Calculated properties

r2SCAN+rVV10+SOC run on Zn2SiGeP4 [I-4], neutral P-on-Zn antisite (site 1 of 2), 40-atom cell, from the pure elements (remark: doubtful: it includes the strain energy of another functional's geometry) finished: ΔE_f = 3.81 eV
PBEsol run on cubic Ti6InBi [Pm-3], neutral point defect Vac_In, 32-atom cell, chemical potentials of the pure elements finished: ΔE_f = 3.89 eV
r2SCAN+rVV10 run on trigonal Mn2RuC6N6 [P-31m], neutral point defect Vac_Mn, 30-atom cell, chemical potentials of the pure elements (remark: doubtful: it includes the strain energy of another functional's geometry) finished: ΔE_f = 3.93 eV
HSE06+D3(BJ) run on trigonal HfZr3STe7 [P3m1], neutral point defect Vac_Zr (site 2 of 3), 48-atom cell, chemical potentials of the pure elements (remark: doubtful: it includes the strain energy of another functional's geometry) finished: ΔE_f = 6.23 eV
N12 run on hexagonal Zr2PtGa3 [P63/mmc], neutral point defect B_i, 36-atom cell, chemical potentials of the pure elements (remark: doubtful: it includes the strain energy of another functional's geometry) finished: ΔE_f = 1.48 eV
PBEsol run on NbRuRhPt [Pmmm], neutral Rh vacancy, 32-atom cell, from the pure elements finished: ΔE_f = 2.96 eV
r2SCAN run on rhombohedral Mn2Ni3Ge [R-3m], neutral point defect O_i, 24-atom cell, chemical potentials of the pure elements finished: ΔE_f = -0.82 eV
r2SCAN run on tetragonal MnCo7 [P4/mmm], neutral point defect Vac_Mn, supercell of 32 atoms, under cobalt-rich conditions (remark: doubtful) finished: ΔE_f = 1.88 eV
HSE06 run on Y2PtAl [P4/mmm], neutral Pt-on-Al antisite, 32-atom cell, from the pure elements (remark: doubtful: it includes the strain energy of another functional's geometry) finished: ΔE_f = -1.49 eV
SevenNet-l3i5 (machine-learned potential) run on trigonal SrRuIrO6 [P312], neutral point defect H_i, 27-atom cell, chemical potentials of the pure elements finished: ΔE_f = -0.83 eV
HSE06 run on ScPd2Ag [P4/mmm], neutral Sc vacancy, 32-atom cell, from the pure elements (remark: doubtful: it includes the strain energy of another functional's geometry) finished: ΔE_f = 2.50 eV
HSE06 run on monoclinic Cs2TeO2F4 [C2/m], neutral point defect Vac_F, 36-atom cell, chemical potentials of the pure elements (remark: doubtful: it includes the strain energy of another functional's geometry) finished: ΔE_f = 3.94 eV
PBEsol run on monoclinic MgHfTi2O7 [C2], neutral point defect Ti_i, 33-atom cell, chemical potentials of the pure elements (remark: doubtful) finished: ΔE_f = 1.29 eV
LDA run on monoclinic Sc2InHf2N5 [C2/m], neutral point defect O_i, 30-atom cell, chemical potentials of the pure elements (remark: doubtful: it includes the strain energy of another functional's geometry) finished: ΔE_f = -1.46 eV
HSE06 run on ScCu9In2 [C2/m], neutral H interstitial, 36-atom cell, from the pure elements (remark: doubtful: it includes the strain energy of another functional's geometry) finished: ΔE_f = 0.11 eV
r2SCAN run on trigonal La2Cu3Ga6 [P31m], neutral point defect Cu_Ga (3-fold site), 33-atom cell, chemical potentials of the pure elements finished: ΔE_f = 1.01 eV
mBEEF run on Pd3AuTe8 [C2/m], neutral Te-on-Pd antisite (site 1 of 2), 36-atom cell, from the pure elements (remark: doubtful: it includes the strain energy of another functional's geometry) finished: ΔE_f = 1.47 eV
PBEsol run on LaZnAl2Si [I4mm], neutral La vacancy, 25-atom cell, from the pure elements finished: ΔE_f = 3.47 eV
HSE06 run on tetragonal SrMgRh2Ge2 [P4mm], neutral point defect Vac_Rh, 24-atom cell, chemical potentials of the pure elements (remark: doubtful: it includes the strain energy of another functional's geometry) finished: ΔE_f = 2.36 eV
r2SCAN run on trigonal Y2Rh3PdIn2 [P3m1], neutral point defect Pd_Y (next to 6 In, 1 Pd and 7 Rh), 32-atom cell, chemical potentials of the pure elements finished: ΔE_f = 2.60 eV
SevenNet-l3i5 (machine-learned potential) run on tetragonal NbMo8 [I4/mmm], neutral point defect Nb_Mo (next to 8 Mo), supercell of 27 atoms, under niobium-rich conditions finished: ΔE_f = -0.35 eV
SevenNet-0 (machine-learned potential) run on cubic RhPdNiAl [F-43m], neutral point defect Ni_Pd, 32-atom cell, chemical potentials of the pure elements finished: ΔE_f = 0.23 eV
PBEsol run on orthorhombic RuIrO4 [Cmmm], neutral point defect O_i, 24-atom cell, chemical potentials of the pure elements finished: ΔE_f = 3.43 eV
PBEsol run on rhombohedral Be3CdZn3S7 [R3m], neutral point defect Zn_Be (site 1 of 3), 42-atom cell, chemical potentials of the pure elements finished: ΔE_f = 0.28 eV
LDA run on tetragonal La2Ni2GeSi [P4mm], neutral point defect Vac_Ni, 24-atom cell, chemical potentials of the pure elements (remark: doubtful: it includes the strain energy of another functional's geometry) finished: ΔE_f = 1.40 eV
HSE06 run on tetragonal ZrPd14In [P4/mmm], neutral point defect In_Pd (site 3 of 5), 32-atom cell, chemical potentials of the pure elements (remark: doubtful: it includes the strain energy of another functional's geometry) finished: ΔE_f = -2.31 eV
MACE-MPA-0 (machine-learned potential) run on trigonal Cs2SrMnBr6 [P-3m1], neutral point defect Sr_i, 30-atom cell, chemical potentials of the pure elements finished: ΔE_f = -0.05 eV
PET-OMat-S (machine-learned potential) run on RhCo2Ni3Al6 [Amm2], neutral Co-on-Al antisite (next to 6 Al, 4 Co, 2 Ni and 2 Rh), 24-atom cell, from the pure elements finished: ΔE_f = 1.68 eV
r2SCAN run on rhombohedral LaHf2Zn9 [R-3m], neutral point defect Vac_Zn (site 2 of 3), 36-atom cell, chemical potentials of the pure elements finished: ΔE_f = 0.75 eV
PBEsol run on rhombohedral MgPt2Zn2Ga2 [R-3m], neutral point defect H_i, 28-atom cell, chemical potentials of the pure elements finished: ΔE_f = 0.59 eV
HSE06 run on monoclinic Au4Cu3In [C2/m], neutral point defect Au_In, 32-atom cell, chemical potentials of the pure elements (remark: doubtful: it includes the strain energy of another functional's geometry) finished: ΔE_f = 0.58 eV
PBEsol run on trigonal Ti5NbCN5 [P3m1], neutral point defect C_N (site 1 of 5), 48-atom cell, chemical potentials of the pure elements finished: ΔE_f = 1.90 eV